Simulation summary

crystal; symmetry; system; functional; total magnetic moment per atom [Bohr magnetons per atom]
V₃Cr₂Al₂(112̄0) slab; R3̄m; thickness t = 10.5 Å; DFT (PBEsol); 0.20
Ni₅Al; Pmmn; -; DFT (PBEsol); 0.19
FeIr₅(010) slab; Cm; thickness t = 5.4 Å; HSE12s; 1.25
FeF2; -; (001) film, about 10 Å thick, with Br for the outermost F; HSE06 hybrid DFT; 1.33